At the RPA@r2SCAN level, CuZn₃O₄ [Pm-3m] (remark: doubtful: the cell and its end members may not have kept one structure) shows a ΔH_mix relative to ZnO (Fm-3m) and CuO (Fm-3m) of 13.82 meV per atom.
At the MACE-MPA-0 (machine-learned potential) level, CuZnO₂ [P4/mmm] (remark: doubtful: it includes the strain energy of another functional's geometry) shows a ΔH_mix relative to ZnO (Fm-3m) and CuO (Fm-3m) of 12.08 meV per atom.